Crystal & Symmetry & Method & Frequency of the lowest Γ-point optical mode (negative values denote imaginary frequencies) [cm^-1] \\
\hline
rhombohedral HfSi$_{4}$C$_{5}$ & R3m & MACE-MPA-0 (machine-learned potential) & 53.57 \\